{"formula": "Ti7AlN8", "sg": "P4/mmm", "xc": "r2SCAN", "volume [Å3/atom]": 9.4}
{"formula": "ordered Cd0.5Zn0.5O", "sg": "Pna2_1", "xc": "a switching path (energies and Berry phases in r2SCAN)", "ideal switching field [MV/cm]": 16.2}
{"formula": "Ca2TeBr2", "sg": "P-3m1", "xc": "HSE06+D3", "E_form [eV per atom]": -2.11}
{"formula": "MgY2CS2", "sg": "P-3m1", "case": "(01-13) face", "xc": "r2SCAN", "γ_surf [J/m²]": 0.92}
{"formula": "Zn2Pt2SnO8", "sg": "C2/m", "xc": "r2SCAN", "volume [Å3/atom]": 11.8}
{"formula": "Ga2S3", "sg": "R-3m", "xc": "HSE06 with spin-orbit coupling where it matters, averaged at 300 K, over all directions", "direction-averaged hole mass from HSE06 [m₀]": 0.77}
{"formula": "PtGeIr2S4", "sg": "Cc", "xc": "r2SCAN", "volume [Å3/atom]": 16.6}
{"formula": "ThMg3Ru4", "sg": "R-3m", "xc": "r2SCAN", "Fermi velocity [10⁵ m/s]": 2.48}
{"formula": "Cr2GdSbO6", "sg": "Pc", "xc": "r2SCAN", "net spin moment [Bohr magnetons per atom]": 0.70}
{"formula": "TaNd4N5", "sg": "C2/m", "xc": "r2SCAN", "volume [Å3/atom]": 15.3}
{"formula": "Al3Ca2C4", "sg": "R-3m", "xc": "r2SCAN", "volume [Å3/atom]": 13.4}
{"formula": "NiSr2O3", "sg": "Immm", "xc": "r2SCAN", "volume [Å3/atom]": 14.1}
{"formula": "Na2Ba3ZrP4O16", "sg": "P-3", "xc": "r2SCAN", "E_form [eV per atom]": -2.95}
{"formula": "VHfSi", "sg": "P4/nmm", "xc": "r2SCAN, from the Fermi surface", "average unscreened plasma frequency [eV]": 3.82}
{"formula": "KSr2V4Si2N11", "sg": "P4bm", "case": "(001) surface", "xc": "r2SCAN", "remark": "may be polar", "γ_surf [J/m²]": 1.77}
{"formula": "Sc3AsSeS", "sg": "P3m1", "xc": "r2SCAN+rVV10", "a* minus b* in the CIE L*a*b* colour space": 3.0}